Simulation summary

Within r2SCAN, TiNbAlC [P-6m2] is found to have an imaginary part of the interband dielectric function at 0.5 eV of 32, an imaginary part of the interband dielectric function at 0.75 eV of 36, an imaginary part of the interband dielectric function at 1 eV of 33, an imaginary part of the interband dielectric function at 1.25 eV of 30, an imaginary part of the interband dielectric function at 1.5 eV of 22 and an imaginary part of the interband dielectric function at 2 eV of 15.